* the aqueous cleavage of the Si-Ge bond of Si(GeH3)(SiH3)(OH)-GeH3 (a cluster model of SiGe) by F⁻, 3 further explicit waters, etchant at 1 mol/L, associative path: LC-ωPBE-D3(BJ)/SMD//B3LYP-D4 (remark: this method missed its lab check; ωB97M-V's barriers for Ge and SiGe are far above those from measured etch rates) Gibbs energy barrier at 25 °C (largest rise from the reactants or any minimum reached first) 70.3 kJ/mol, log10 of the Eyring rate per bond in s⁻¹ (25 °C, 1 mol/L of etchant) 0.5
* cubic indium(III) arsenide (F-43m), In-site Mo (Mo_{In}), charge +1, 2 unpaired electrons, no free-carrier scattering, 1e20 defects/cm³: PBEsol (partly with r2SCAN force constants) + T-matrix and Boltzmann transport (remark: the same calculation in r2SCAN missed its lab check on dopants that give free carriers; the defect's scattering is probably a little low; leaves out scattering by the defect's spin or reorientation; the host's gap nearly or wholly closes in this functional) mean phonon-defect scattering rate from the force-constant change alone (0.5 THz) 0.072 ns⁻¹, mean phonon-defect scattering rate from the force-constant change alone (1 THz) 4.6 ns⁻¹, mean phonon-defect scattering rate from the force-constant change alone (1.5 THz) 41 ns⁻¹, mean phonon-defect scattering rate from the force-constant change alone (2 THz) 42 ns⁻¹
* SiH₂I₂ on Si-terminated TaSi₂(10-12) with a preadsorbed CH₃ density of 7.9 × 10¹⁴ cm⁻², 1.53 nm² cell: rev-vdW-DF2 (remark: this method missed its lab check on clean surfaces; the surface itself rearranges; an adsorbed state may be short-lived; it may split as it lands; the layer has a lower arrangement that the search missed; it binds differently on the clean surface) change in adsorption energy from the clean surface (positive if weaker) 0.71 eV
* bare (0001) β-Si₃N₄, intact adsorbed CHF3, coverage 0.67 per nm²: r2SCAN on r2SCAN+rVV10 geometries (remark: the surface is metastable, as it has a lower form; at best metastable, as a reacted form is lower) shift of the vacuum level by the adsorbate (relative to the adsorbate-free surface) -0.41 eV
* single Mg adatom at a B-type step on Mg(0001): transition-state theory on PBEsol with r2SCAN+rVV10's prefactor (remark: the same calculation in r2SCAN+rVV10 missed its lab check on barriers; only a scale, as the barrier is under 3 kT) rate per path of hopping along the step's foot (400 °C) 2.1e+11 s⁻¹
* (001) surface of monoclinic HfO₂, bare and reconstructed, one impact of a neutral 25 eV Ar atom, incident along the normal, on a line that passes 1.65 Å from O 0.1 Å below the top and 1.17 Å from O 1.7 Å below the top, slab at 0 K, depths below the host's highest atom, negative above it: r2SCAN molecular dynamics (remark: the total energy wasn't well conserved; one trajectory, not a mean) kinetic energy of the slab (at 284.1 fs) 10.92 eV
* gas-phase oxidative addition IrCp + CH3CH2I → Ir(C2H5)CpI: PBE0-D3(BJ)//ωB97X-D3(BJ) (remark: the same calculation in ωB97M-V missed its lab check on transition metals' reaction enthalpies; strong spin-orbit coupling is left out) reaction enthalpy at 298 K -389.2 kJ/mol
* ligand redistribution Al(C₂H₅)₂(CH₃)(g) + Zn(C₂H₅)₂(g) → Al(C₂H₅)₃(g) + Zn(C₂H₅)(CH₃)(g): r2SCAN-D4 on a saddle from the learned potential OrbMol-v2 (remark: not checked against measurements; DFT didn't confirm this saddle) transition-state electronic energy relative to the separated reactants (singlet path) -67.3 kJ/mol
* 4H-SiC (P63mc), F on C's site next to P on C's site, 4H polytype, charge +1, spin 1/2, on the quasi-cubic site of C and the quasi-cubic site of C, about C1 symmetry, nucleus: F with 1 Si at 1.63 Å, part of the defect, 2.23 Å from the atom with the most spin: DD-PBE0 on HSE06 geometries isotropic ¹⁹F hyperfine coupling a 506 MHz, axial ¹⁹F hyperfine coupling b (A∥ = a + 2b) 49.2 MHz, net spin on the atom (in its Voronoi cell) 0.060 electrons
* the gas-phase oxidative addition IrCl3 + H2O → IrH(OH)Cl3: transition-state theory with Eckart tunneling on r2SCAN-D4//ωB97X-D3(BJ) (remark: the same calculation in ωB97M-V missed its lab check on rates; may be far slower at low pressure; the pair may be trapped as a complex; strong spin-orbit coupling is left out) log10 of the rate constant in cm³ molecule⁻¹ s⁻¹ (100 °C, high-pressure limit) -16.4, log10 of the rate constant in cm³ molecule⁻¹ s⁻¹ (200 °C, high-pressure limit) -15.8, log10 of the rate constant in cm³ molecule⁻¹ s⁻¹ (300 °C, high-pressure limit) -15.3, log10 of the rate constant in cm³ molecule⁻¹ s⁻¹ (400 °C, high-pressure limit) -15.0
* substitutional W on a Ti site at the C54 TiSi₂(001)/Ta-terminated WC-type TaN(0001) coincidence interface, one solute atom per 1.38 nm², matched at 7:19 surface cells, rotated by 4.2°, TaN strained by -1.2% and -1.8%, with a the shortest axis and c the longest: r2SCAN meta-GGA (remark: not checked against measurements; an idealized interface, with no sites tried inside the TaN; the host has moments that may be an artifact; the conductor would break within itself first) free-surface segregation energy from a substitutional site in bulk TiSi2 (negative if bound) (solute on the TiSi2 fracture surface) 0.13 eV
* an In vacancy near the interface of Al2O3 on cation-terminated In0.5Ga0.5As(001), 3.3 Å into the In0.5Ga0.5As from interface 2, the lower cation-terminated (001) face of In0.5Ga0.5As against Al2O3, at a site bonded to 4 As: r2SCAN meta-GGA (remark: one site in one model; shallow levels aren't counted; includes a wider rearrangement of the stack; the defect moves or rebonds away from this site) stable charge across the gap of In0.5Ga0.5As -1 e
* zircon-type hafnium orthosilicate, F-F pair (F_{O}–F_{O}), charge +1, spin 1/2, about C2 symmetry, nucleus: O with 1 Si at 1.63 Å and 2 Hf at 2.13 to 2.31 Å, 3.22 Å from the atom with the most spin, mean of 2 alike: DD-PBE0 on HSE06 geometries (remark: this charge is never the stable one) isotropic ¹⁷O hyperfine coupling a -5.34 MHz, axial ¹⁷O hyperfine coupling b (A∥ = a + 2b) -1.28 MHz, net spin on the atom (in its Voronoi cell) 0.014 electrons
* amorphous oxide with a metal composition of In:Ga:Zn = 10:1:1, metal atom (of those within 4 Å) whose 1s level changes most at interstitial H (charge +1): HSE06 on r2SCAN geometries (remark: such values missed their lab check, which had only other elements; a learned potential made the glass; some sites aren't minima in HSE06; some sites include a lasting rearrangement of the glass) size of the quadrupole coupling C_Q of ¹¹⁵In (mean over 22 sites where that is In) 193 MHz, size of the quadrupole coupling C_Q of ¹¹⁵In (lowest of 22 sites where that is In) 62 MHz, size of the quadrupole coupling C_Q of ¹¹⁵In (highest of 22 sites where that is In) 301 MHz, scatter (1σ) of the size of the quadrupole coupling C_Q of ¹¹⁵In (over 22 sites where that is In) 70 MHz, size of the quadrupole coupling C_Q of ¹¹⁵In (mean over the 8 sites where it's bonded to 5 O) 215 MHz, size of the quadrupole coupling C_Q of ¹¹⁵In (mean over the 13 sites where it's bonded to 6 O) 177 MHz
* amorphous oxide with a metal composition of In:Ga:Zn = 5:1:3, O atom (bonded to 2 In and 2 Zn; 3.71 Å from the defect) at interstitial H (charge -1; as a hydroxyl; nearest metals In at 2.3 Å, Zn at 2.5 Å, In at 2.5 Å, In at 2.7 Å and Zn at 3.0 Å): r2SCAN meta-GGA (remark: such values missed their lab check; a learned potential made the glass; metals trap two of the electrons, and in HSE06 such forms are almost never as stable as charge +1; includes a lasting rearrangement of the glass) quadrupole coupling C_Q of ¹⁷O 4.92 MHz, field-gradient asymmetry η 0.31
* dinickel silicide (Pnma), Si-site Nb (Nb_{Si}), rich limits set by the pure elements or spontaneous vacancies, ignoring other compounds: optB86b-vdW on r2SCAN geometries (remark: not checked against measurements) solution energy (Ni-rich, Nb from bulk Nb) 0.14 eV, solution energy (Si-rich, Nb from bulk Nb) 1.75 eV
* rock-salt magnesia, Ga-Ga pair (Ga_{Mg}–Ga_{Mg}), charge -1, spin 1/2, about C2h symmetry, nucleus: Ga with 5 O at 2.13 to 2.44 Å, part of the defect and with the most spin, mean of 2 alike: PBEsol on HSE06 geometries (remark: this charge is never the stable one) quadrupole coupling eQVzz/h of ⁶⁹Ga 5.46 MHz, net spin on the atom (in its Voronoi cell) 0.241 electrons
* amorphous oxide with a metal composition of In:Ga:Zn = 5:1:6, In atom (bonded to 5 O at 2.07 to 2.24 Å), defect-free, quenched sample 6: r2SCAN with semicore states (remark: such values missed their lab check, which had only other elements; a learned potential made the glass) quadrupole coupling C_Q of ¹¹⁵In -164 MHz
* amorphous InGaO_x (In/Ga = 1/2), O atom (bonded to 1 In and 2 Ga; 3.72 Å from the defect) at interstitial H (charge +1; as a hydroxyl; nearest metals Ga at 2.3 Å, In at 2.6 Å, In at 2.6 Å, Ga at 2.7 Å and Ga at 2.7 Å): HSE06 on r2SCAN geometries (remark: such values missed their lab check; a learned potential made the glass) quadrupole coupling C_Q of ¹⁷O 4.76 MHz
* amorphous oxide with a metal composition of In:Ga:Zn = 3:2:1, H atom (neighbours Zn at 1.85 Å (which has 4 O), In at 1.87 Å (4 O); nearest O at 2.51 and 2.54 Å) at interstitial H (charge -1; as H on metal; nearest metals Zn at 1.8 Å, In at 1.9 Å, Ga at 2.6 Å, Ga at 3.0 Å and In at 3.0 Å): LAK on r2SCAN geometries (remark: such values missed their lab check, which had only other elements; a learned potential made the glass; usually not the lowest form at this charge) quadrupole coupling C_Q of ²H 0.040 MHz, field-gradient asymmetry η 0.29
* polar orthorhombic (Pca21) Hf₀.₅Zr₀.₅O₂ with Sn on 6.25% of the cation sites, clamped to the polar phase's (001) plane at +2% biaxial strain, in its own lowest orientation, one quasi-random Hf15Zr15Sn2O64 cell: r2SCAN+rVV10 effective coordination number of O 3.3, mean bond length of O 2.140 Å
* [Ba(H₂O)₉]²⁺ + H₃SiO₄⁻ = [Ba(H₃SiO₄)(H₂O)₈]⁺ + H₂O (aqueous), ligand, in any protonation state: silicate: ωB97M-V/SMD//B3LYP-D4 with no outer waters (remark: this method missed its lab check; the method's mean absolute error on like measurements is 9.3 log units) log10 of the binding constant at 25 °C 3.3, standard Gibbs energy of reaction at 25 °C -19.0 kJ/mol
* initially bare α-Al2O3(1-102), after replacing 12.3 O per nm² by S, 1.22 nm² cell: r2SCAN+rVV10 (remark: a rebuilt layer, which a real surface needn't reach; from a provisional projection) mean ICOHP of the intact back bonds to O before the modification (surface Al bonded to 1 S of the added atoms) -4.55 eV, mean ICOHP of the intact back bonds to O after the modification (surface Al bonded to 1 S of the added atoms) -5.52 eV
* substitutional nitrogen (N_O) near the interface in an amorphous Al₂O₃-on-InGaZnO₄ stack, both layers amorphous, 2.5 Å into the amorphous InGaZnO4 from interface 1: TASK (remark: one site in one model; shallow levels aren't counted; includes a wider rearrangement of the stack; a more oxidized form may be more stable) stable charge with the Fermi level at the VBM of amorphous InGaZnO4 5 e
* O diffusion along the bcc Mo Σ5[001](310) STGB: RPBE (remark: the same calculation in r2SCAN missed its lab check; the path in the bulk is nearly flat, and its top is unsure) activation energy in the easiest direction minus the bulk's 0.61 eV
* ligand redistribution PtF₆(g) + GeH₄(g) → PtHF₅(g) + GeH₃F(g): CCSD(T)//ωB97X-D3(BJ) (remark: not checked against measurements; a large T1 diagnostic; a species has a lower, rearranged form; strong spin-orbit coupling is left out) reaction enthalpy at 298 K -140.3 kJ/mol
* HZO (Pc), O self-interstitial (Oᵢ), net spin 1 μB at charge -1 and 0 μB at charge -2: r2SCAN meta-GGA (remark: one charge is never the lowest (negative U); such values missed their lab check) effective phonon energy (charge -1, along the -1/-2 configuration coordinate) 28 meV, relaxation energy (charge -2, from the geometry of charge -1) 1.61 eV, Huang Rhys factor (charge -2, from the geometry of charge -1) 42, effective phonon energy (charge -2, along the -1/-2 configuration coordinate) 34 meV, emission width at 0 K (electron capture at charge -1) 0.60 eV
* ferroelectric o-phase (Pca21) Hf₀.₅Zr₀.₅O₂ (001) layer between two grounded Ta-terminated TaN (111) contacts, 8 cation planes thick, ordered alloy, rock-salt TaN strained to fit the film, abrupt single-domain model, polarization counted from cubic fluorite, with 1/2 O removed and 1/2 F added for each outermost cation at its top interface, polarized away from the top interface: TASK on r2SCAN+rVV10 geometries (remark: not checked against measurements) out-of-plane electric field in the film (negative if it opposes the polarization) 3.5 MV/cm
* the aqueous cleavage of the Si-N bond of Si(NH2)2F-N(SiH3)2 (a cluster model of silicon nitride) by H3PO4 with H3O⁺, 3 further explicit waters, etchant at 1 mol/L, its parts already together, associative path: ωB97M-V/SMD//B3LYP-D4 (remark: this method missed its lab check; the change with temperature is unreliable; probably overstates the barrier, as another protonated group would leave first; ωB97M-V's Si-N barriers are far below those from measured etch rates) Gibbs energy barrier at 80 °C (largest rise from the reactants or any minimum reached first) 34.3 kJ/mol, log10 of the Eyring rate per bond in s⁻¹ (80 °C, 1 mol/L of preassociated etchant) 7.8, Gibbs energy barrier at 160 °C (largest rise from the reactants or any minimum reached first) 37.1 kJ/mol, log10 of the Eyring rate per bond in s⁻¹ (160 °C, 1 mol/L of preassociated etchant) 8.5
* SiO₂ on (001) silicon (model 3), Si vacancy with added 2 H (charge 0; 3.4 Å into the Si from the interface; nearest its centre are H at 1.0 Å, H at 1.1 Å and Si at 2.4 Å) in a stack: PBEsol on HSE06 geometries (remark: atoms' shifts narrowly missed their lab check; one small model of the interface) initial-state Si 2p binding-energy shift caused by the defect (mean over 2 atoms 4.1 Å from the defect's centre, the lower in value of 2 sorts there) -0.08 eV, initial-state Si 2p binding-energy shift caused by the defect (one atom 4.1 Å from the defect's centre, the higher in value of 2 sorts there) -0.02 eV, initial-state O 1s binding-energy shift caused by the defect (one atom 4.3 Å from the defect's centre) 0.00 eV, initial-state Si 2p binding-energy shift caused by the defect (one atom 4.4 Å from the defect's centre) -0.01 eV, initial-state O 1s binding-energy shift caused by the defect (one atom 4.6 Å from the defect's centre) -0.05 eV
* acac_ad + HCOOH_ad → Hacac_ad + HCOO_ad on the (111) surface of Cu, Hacac: acetylacetone (enol), acac: acetylacetonate: r2SCAN+rVV10//rev-vdW-DF2 (remark: the same calculation in rev-vdW-DF2 missed its lab check; no saddle, as the path falls straight to the products; the top lies below the separated reactants or products) energy of the proposed path's top above the separately adsorbed reactants -0.11 eV
* H_i near the Al₂SiO₅/GaN(0001) interface, 3.3 Å into the amorphous Al2SiO5 from interface 2, the N face, (000-1), of GaN against Al2SiO5, bonded to 1 O at charge +1, bonded to 2 Al at charge -1: HSE06 hybrid DFT (remark: one site in one model; includes a wider rearrangement of the stack; not converged with the cell's size; this method missed its lab check) transition level above valence band of GaN (+1/-1) 2.97 eV, transition level below conduction band of GaN (+1/-1) 0.24 eV, transition level above valence band of amorphous Al2SiO5 (+1/-1) 3.87 eV, transition level below conduction band of amorphous Al2SiO5 (+1/-1) 1.85 eV